Calculations on $\mathrm{As_{Se}}$ (site 2 of 2) in MgZnSe$_{2}$ (Pmc2$_{1}$) (1 in every 16 substituted) with LDA yield a net magnetic moment of the simulation cell (spin only) of 0.983 Bohr magnetons and a maximum site-projected spin moment of 0.519 Bohr magnetons.
Calculations on $\mathrm{V_{O}}$[0] (site 2 of 2) in LiFeTi$_{2}$O$_{6}$ (R3) (cell size N$_{atoms}$ = 40) with r2SCAN+rVV10 (remark: not the ground state) yield a net magnetic moment of the simulation cell (spin only) of 18 Bohr magnetons and a maximum site-projected spin moment of 3.907 Bohr magnetons.
With LDA, we obtain for $\mathrm{V_{La}}$[0] (site 1 of 2) in NaLa$_{2}$TaO$_{6}$ (R3) (cell size N$_{atoms}$ = 30) a net magnetic moment of the simulation cell (spin only) of 2.999 Bohr magnetons.
Calculations on $\mathrm{V_{As}}$[0] (site 1 of 2) in Al$_{5}$As$_{4}$Sb (Imm2) (cell size N$_{atoms}$ = 30) with GGA-PBEsol (remark: doubtful: the moment doesn't fit the electron count, so bands are partly filled on this k-mesh) yield a net magnetic moment of the simulation cell (spin only) of 0.864 Bohr magnetons and a maximum site-projected spin moment of 0.081 Bohr magnetons.
Calculations on $\mathrm{As_{Se}}$ in SbSeCl (P6$_{3}$mc) (1 in every 18 substituted) with LDA (remark: doubtful: the moment doesn't fit the electron count, so bands are partly filled on this k-mesh) yield a net magnetic moment of the simulation cell (spin only) of 0.630 Bohr magnetons and a maximum site-projected spin moment of 0.064 Bohr magnetons.
Calculations on P substituting for O (site 2 of 3) in CaMg3C4O12 (R32) (1 in 24) with PBEsol+D3(BJ) yield a net magnetic moment of the simulation cell (spin only) of 1 Bohr magnetons and a maximum site-projected spin moment of 0.722 Bohr magnetons.
With WC, we obtain for $\mathrm{V_{Rb}}$[0] (site 2 of 2) in Rb$_{2}$TlInO$_{4}$ (P2/m) (cell size N$_{atoms}$ = 32) a net magnetic moment of the simulation cell (spin only) of 1 Bohr magnetons and a maximum site-projected spin moment of 0.080 Bohr magnetons.
With GGA-PBEsol, we obtain for $\mathrm{V_{Mg}}$[0] in Mg$_{2}$CrAl$_{3}$S$_{8}$ (R$\bar{3}$m) (cell size N$_{atoms}$ = 28) a net magnetic moment of the simulation cell (spin only) of 4 Bohr magnetons and a maximum site-projected spin moment of 2.530 Bohr magnetons.
Calculations on Fe substituting for Pt in K3PtH5 (P4/mbm) (1 in 4) with r²SCAN yield a net magnetic moment of the simulation cell (spin only) of 2 Bohr magnetons and a maximum site-projected spin moment of 2.022 Bohr magnetons.
Calculations on $\mathrm{Si_{P}}$ in In$_{4}$N$_{2}$PAs (P$\bar{4}$2m) (1 in every 4 substituted) with SCAN+rVV10 (remark: doubtful) yield a net magnetic moment of the simulation cell (spin only) of 0.256 Bohr magnetons and a maximum site-projected spin moment of 0.042 Bohr magnetons.
With r2SCAN+rVV10, we obtain for Ir substituting for V in α-Cu3V2O8 (P-1) (1 in 4) a net magnetic moment of the simulation cell (spin only) of 6 Bohr magnetons and a maximum site-projected spin moment of 0.692 Bohr magnetons.
Calculations on $\mathrm{Cd_{Rh}}$ in CuRhSnSe$_{4}$ (Imma) (1 in every 4 substituted) with vdW-DF-cx (remark: doubtful) yield a net magnetic moment of the simulation cell (spin only) of 0.000 Bohr magnetons and a maximum site-projected spin moment of 0.000 Bohr magnetons.
With r²SCAN, we obtain for $\mathrm{As_{Se}}$ (site 2 of 2) in Mg$_{2}$SeTe (Cm) (1 in every 12 substituted) a net magnetic moment of the simulation cell (spin only) of 1 Bohr magnetons and a maximum site-projected spin moment of 0.429 Bohr magnetons.
Calculations on $\mathrm{Al_{Cd}}$ in Cs$_{2}$CdI$_{4}$ (caesium tetraiodocadmate) (P2$_{1}$/m) (1 in every 4 substituted) with GGA-PBEsol yield a net magnetic moment of the simulation cell (spin only) of 1 Bohr magnetons and a maximum site-projected spin moment of 0.305 Bohr magnetons.
With GGA-PBEsol, we obtain for $\mathrm{Zr_{Mo}}$ in SrMoO$_{4}$ (strontium molybdate(VI)) (C2/c) (1 in every 4 substituted) (remark: doubtful: it relaxed to a cell whose proportions differ from the given one's by over 8%) a net magnetic moment of the simulation cell (spin only) of 2 Bohr magnetons and a maximum site-projected spin moment of 0.323 Bohr magnetons.
Calculations on a neutral H interstitial in NaLa2FeO6 (R-3) (30-atom cell) with r²SCAN yield a net magnetic moment of the simulation cell (spin only) of 8 Bohr magnetons and a maximum site-projected spin moment of 2.426 Bohr magnetons.